First-principles data

crystal, space group, system, functional, C–Nb bond length at the defect [Å], total spin moment m_spin [μB]
monoclinic ZrO2, P21/c, "C on O's site next to Nb on Zr's site, charge -1, at a 4-fold site of O, C1 symmetry", r2SCAN, 1.932, 0